Computed values

crystal, symmetry, functional, remark, ΔE_mix vs. P4/nmm Nb2Se and P4/nmm Nb2Te [meV/atom]
ordered Nb2Te0.5Se0.5, Imma, HISS, doubtful: it includes the strain energy of another functional's geometry, -3.175